At the r2SCAN level, tetragonal Mo2CuNiAl8 [P4/mmm] (biaxial ε∥ = -1.2%, (100) plane) shows a mean atomic volume of 17.1 Å³ per atom.